We ran r2SCAN meta-GGA on ScAlO3 perovskite in Pnma and found that its r2SCAN Boltzmann-transport lattice thermal conductivity κl along the best-conducting direction at 300 K is 12.61 W/mK.
Experimentally, Hf (P63/mmc) has a work function of 3.6 eV (thermionic). We ran r2SCAN meta-GGA on the (0001) surface of hcp Hf in P63/mmc and found that its vacuum work function is 4.46 eV.
We ran r²SCAN+rVV10 on PbLu2Te4 in P2/m and found that its formation enthalpy is -1.21 eV atom⁻¹.
We ran r2SCAN meta-GGA on Fe7Co4Ga in P4/mmm and found that its site magnetic moment (max.) is 2.99 Bohr magnetons, its spontaneous magnetization is 2.14 T, its absolute DOS spin polarization at EF is 19 % and its lowest energy among non-FM spin configurations, referenced to FM is 147 meV per magnetic atom.
We ran HSE06+D3 on In3Al5O12 in Ia-3d (remark: without LO-TO splitting) and found that its top zone-centre optical mode is 924 cm^-1.
When NbCo2B in P21/c is calculated with r2SCAN meta-GGA, the shear elastic modulus is 150 GPa and the Young's modulus E is 372 GPa.
We ran HSE06 hybrid DFT on scheelite-type CaZnF4 (temperature: 300) and found that its largest eigenvalue of the κl tensor at 300 K (HSE06 + BTE) is 2.51 W/mK, its directionally averaged lattice thermal conductivity κL of the isotopically pure crystal at 300 K from the HSE06 phonon BTE is 2.35 W/mK, its four-phonon scattering fraction for heat-carrying phonons at 300 K (BTE, HSE06) is 14.6 %, its phonon mean free path at which the normalized cumulative κL reaches 0.5 (BTE with HSE06, T = 300 K) is 5.3 nm, its κL along a at 300 K (HSE06, BTE) is 2.51 W/mK and its κph,b (300 K, HSE06 BTE) is 2.51 W/mK.
We ran DFT (PBEsol) on Cu3BS4 in I-42m and found that its ρel-ph (T = 300 K, lowest-resistivity direction) is 24.25 uOhm cm, its resistivity anisotropy ρ_max/ρ_min is 1.39, its ρph(77 K) from Ziman's resistivity formula is 4.08 uOhm cm, its temperature coefficient of the phonon-limited resistivity at 300 K is 0.399 % per K, its τ_Drude(300 K) is 17.4 fs and its plasma frequency (PBEsol) is 3.07 eV.
We ran GW (G0W0@r²SCAN) on Sr2Ag2ZrS5 in C2/m (start: r²SCAN) and found that its theoretical bandgap energy is 1.39 eV.
When double perovskite Ba2ZnWO6 is calculated with Boltzmann equation in r²SCAN, the relative coherence contribution to the lattice thermal conductivity at 300 K (BTE, r2SCAN) is 7.12 %, the lattice thermal conductivity anisotropy ratio κ_max/κ_min at 300 K (BTE, r2SCAN) is 1.00, the lattice thermal conductivity along the least conductive direction at 300 K (r2SCAN) is 4.53 W/mK, the mean relative phonon linewidth at 300 K (BTE, r2SCAN) is 2.24 % and the directionally averaged lattice thermal conductivity κL at 300 K from the r2SCAN phonon BTE is 4.53 W/mK.
We ran r2SCAN meta-GGA on NaMg4Sn2 in P42/mnm and found that its bulk modulus B is 35 GPa.
When RbLuBeF6 in P21/m is calculated with HSE06 hybrid DFT (remark: without LO-TO splitting), the top zone-centre optical mode is 849 cm^-1.
When ZnIn2SnO6 in R3 (temperature: 300, carriers: holes, doping: 19) is calculated with AMSET, without screening, in r²SCAN with spin-orbit coupling, the μh (AMSET, 300 K) is 3.3 cm²/Vs, the AMSET-predicted Seebeck coefficient α at nh = 10¹⁹ cm⁻³ and T = 300 K is 524 uV/K and the AMSET power factor S²σ at optimal hole doping at 300 K is 6.1 μW/(cm K²).
When BiIn4Te3 in Pm-3m is calculated with r²SCAN+rVV10, the shear elastic modulus is 24 GPa and the Young's modulus E is 62 GPa.
We ran r²SCAN+rVV10 on CaRh2O4 in Pnma and found that its formation enthalpy is -1.73 eV atom⁻¹.
We ran r2SCAN meta-GGA on the (10-10) facet of Ba3CaSi8 in R32 and found that its specific surface energy is 0.71 J/m^2.